{"compound": "Mo(110) surface with a 1/2 ML (2×1) oxygen overlayer in threefold sites", "system": "surface Mo atom (bonded to 2 O and 10 Mo, and to N of the adsorbate; 1.1 Å below the adsorbate-free surface's top heavy atom) beside intact adsorbed Sn(NMe2)4, coverage = 0.89/nm2", "method": "r²SCAN+rVV10", "minimum bond distance r_min(Mo–O) [Å]": 2.06, "largest bonded Mo–O distance [Å]": 2.15, "d_min(Mo–Mo) [Å]": 2.51, "longest Mo–Mo bond length [Å]": 3.25, "d(Mo–N_ads) [Å]": 2.47}